Computed values

Crystal; Symmetry; Case; Functional; Remark; Result
marcasite-type RuAs2; Pnnm; neutral N interstitial, 24-atom cell; r2SCAN; -; maximum host-atom displacement 0.260 Å
Sn2CGe; P3m1; Sb substituting for Ge, 1 in 9; PW91; doubtful: it includes the strain energy of another functional's geometry; substitution energy 0.6 eV